Calculated properties

Compound & Symmetry & Theory & Result \\
\hline
Mo3O8(NO3)2 & Imm2 & rev-vdW-DF2 & crystal density 3.90 g/cc; formation energy with respect to competing phases 43 meV/atom \\
Ba$_{7}$SrTi$_{8}$O$_{24}$ & I4mm & r²SCAN+rVV10 & crystal density 5.95 g/cc; formation energy with respect to competing phases 3 meV/atom; E$_{coh}$ per atom 6.62 eV per atom \\
ZnP$_{2}$O$_{6}$N$_{2}$H$_{6}$ & P$\bar{3}$ & r²SCAN+D4 & crystal density 2.91 g/cc; formation energy with respect to competing phases 32 meV/atom \\
PmCo2Si2 & I4/mmm & DFT (r2SCAN) & crystal density 6.96 g/cc; formation energy with respect to competing phases -88 meV/atom; density of states at the Fermi energy 0.48 per eV per atom \\